1. In5NP4 (R3m, rhombohedral), (11-20) facet, film 4.0 angstroms in thickness: HISS calculated band gap 2.8 eV
2. CaCu2As2 (P4/nmm, tetragonal), (100) facet, film 8.2 angstroms in thickness: r2SCAN+SOC work function 4.3 eV